First-principles data

Compound & Symmetry & expt. & Functional & Remark & Result \\
\hline
tetragonal Fe2B & I4/mcm & formation enthalpy = -71.13 kJ/mol (298 K) & MS-PBEl & doubtful: it includes the strain energy of another functional's geometry & formation energy -0.3 eV/atom \\
tetragonal LiAgSc2Se4 & I-4, tetragonal & - & DFT (PBEsol) & - & volume 26 Å³/atom \\